formula, space group, method, result
Zr4BS3, #65, DFT (r2SCAN), ε_2^inter(3 eV) 8.6; ε_2^inter(5 eV) 9.1
CaLaMgAl, #216, DFT (r2SCAN), ε_2^inter(0.5 eV) 29; ε_2^inter(0.75 eV) 52; ε_2^inter(1 eV) 22; ε_2^inter(1.25 eV) 23; ε_2^inter(1.5 eV) 20; ε_2^inter(2 eV) 26
MgAu7, #139, DFT (r2SCAN), ε_2^inter(0.5 eV) 61; ε_2^inter(0.75 eV) 70; ε_2^inter(1 eV) 30; ε_2^inter(1.25 eV) 16; ε_2^inter(1.5 eV) 8.7; ε_2^inter(2 eV) 3.6
V2WMo2, #12, DFT (r2SCAN), ε_2^inter(3 eV) 21; ε_2^inter(5 eV) 18